Simulation summary

Task: estimate the MACE-MPA-0 (machine-learned potential) result for YPb2NbO6 [Amm2].
Answer: lowest optical phonon frequency at Γ (imaginary shown as negative) 44.32 cm^-1

Task: estimate the vdW-DF result for fluorite-type CoSi₂ (-1% (001) biaxial strain).
Answer: lowest optical phonon frequency at Γ (imaginary shown as negative) 292.8 cm^-1

Q: What does PET-OMat-S (machine-learned potential) give for In₂AlSbAs₂ [I4̄m2]?
A: The lowest optical phonon frequency at Γ (imaginary shown as negative) is 42.23 cm^-1.

Q: What does DFT-PBE give for ordered Hf₀.₅Zr₀.₅N [P6̄m2] (under uniaxial strain of +2.4% in the [0001] direction)?
A: The lowest optical phonon frequency at Γ (imaginary shown as negative) is 149.6 cm^-1.

Task: estimate the PET-OMat-S (machine-learned potential) result for TiRuNiGa [P4mm].
Answer: lowest optical phonon frequency at Γ (imaginary shown as negative) 150.7 cm^-1

Task: estimate the DFT-r2SCAN result for cuprite Cu₂O.
Answer: lowest optical phonon frequency at Γ (imaginary shown as negative) 72.04 cm^-1

Q: What does DFT-PBEsol give for Al₃BN₄ [P4̄3m] (+2.4% (001) biaxial strain)?
A: The lowest optical phonon frequency at Γ (imaginary shown as negative) is 323.5 cm^-1, the average high-frequency dielectric constant is 4.947, the orientationally averaged refractive index in the long-wavelength limit is 2.224 and the linear birefringence (e-ray index minus o-ray index) is 0.003.

Q: What does SevenNet-l3i5 (machine-learned potential) give for PbTi₂SnS₆ [P4/mmm]?
A: The lowest optical phonon frequency at Γ (imaginary shown as negative) is -138.7 cm^-1.